Simulation summary

[PBE+U] Cs2CuCrO4 (Cmc21): maximum local spin moment = 1.290 Bohr magnetons
[PBE+D3(BJ)] palladium thiophosphate (No. 164): harmonic average of the effective mass of holes over crystal directions = 1.225 m_e